Computed values

ZnEt2 adsorbed on hydroxylated MgO(111), with 13.1 bridging OH per nm² (intact molecule, surface coverage 1.09 nm^-2) was studied in RPBE-D3//r2SCAN+rVV10 (remark: not checked against measurements), where its adsorption energy (negative if bound) equals -0.81 eV.